First-principles data

orthorhombic MgRhIr2 [Imm2] by r²SCAN → V/N 14 Å³ per atom
orthorhombic AgMnCl3 [Cmcm] by r²SCAN → net magnetic moment μ 0.0 Bohr magnetons per atom
hexagonal HfWBe4C4 [P6_3/mmc] by r²SCAN → V/N 9 Å³ per atom
SrGe4N6 [Cm] by r²SCAN → formation energy from the elements -0.4 eV per atom
tetragonal Ba2MnNbO6 [I4/mmm] by r2SCAN+rVV10 → crystal density 6.48 g/cm3, E_hull (compound itself excluded from the hull) -1 meV per atom, cohesive energy 6.21 eV per atom
triclinic NaF(BF4) [P-1] by TASK → calculated Eg^dir − Eg (TASK) 0.00 eV
LiTl2CuS2 [P-4m2] by HSE → calculated bandgap 1.1 eV
orthorhombic La2Ir2Zn [Immm] by r²SCAN → crystal density 10.97 g/cm3, E_hull (compound itself excluded from the hull) -5 meV per atom, cohesive energy 5.44 eV per atom, electronic density of states at the Fermi level N(EF) 0.65 per eV per atom
La2NiCoO6 [P21/c] by r²SCAN → maximum local moment m_max 0.92 μ_B, magnetization 0.10 T, Fermi-level spin polarization magnitude 76 %
rhombohedral NbSeBr [R3m] by DD-r2SCANH with spin-orbit coupling → Eg^dir − Eg (DD-r2SCANH) 0.03 eV
triclinic LiClO3 [P1] by r²SCAN → crystal density 2.25 g/cm3, E_hull (compound itself excluded from the hull) 159 meV per atom, cohesive energy 2.97 eV per atom [expt.: LiClO3 (phase not stated): density 2.631 g/cm³ (293 K)]
rhombohedral Tl3PbSBr3 [R3m] by optB88-vdW → net magnetic moment μ 0.0 Bohr magnetons per atom
rhombohedral Ba2EuBiO6 [R-3] by r2SCAN+rVV10 → formation energy from the elements -2.6 eV per atom
orthorhombic ThMnFe [Imma] by r²SCAN → formation energy from the elements 0.1 eV per atom
cubic MgSc3N3 [Pm-3m] by GGA-PBE → V/N 13 Å³ per atom
rhombohedral Li3BaF5 [R3m] by r²SCAN → V/N 11 Å³ per atom
matlockite-type SrClF [P4/nmm] by GGA-PBE → formation energy from the elements -3.3 eV per atom
rhombohedral Li3Fe5O12 [R3] by r2SCAN+U → formation energy from the elements -1.5 eV per atom
cubic V2Rh6B [Fm-3m] by r²SCAN → calculated bandgap 0.0 eV
tetragonal Cu2HgI4 [I-42m], gap: HSE06, wavelength: 1550, thickness: 500 by r2SCAN+rVV10 with independent particles and HSE06's gap, at long wavelengths → zero-frequency IPA refractive index n(0) 2.44, static birefringence Δn (IPA) 0.010
triclinic Mn2VWO6 [P1] by r2SCAN+U → crystal density 6.63 g/cm3, E_hull (compound itself excluded from the hull) 61 meV per atom
Eu6PbSnO2 [P4/mmm] by r²SCAN → maximum local moment m_max 6.69 μ_B, magnetization 1.94 T, Fermi-level spin polarization magnitude 97 %, E(lowest non-FM order) − E(FM) 29 meV per magnetic atom
orthorhombic NaClO4 [Cmcm] by GGA-PBE → formation energy from the elements -0.6 eV per atom [expt.: formation enthalpy -383.3 kJ/mol (298 K)]
tetragonal Nd2Sn3Sb5 [I4/mmm] by r2SCAN+rVV10 → V/N 31 Å³ per atom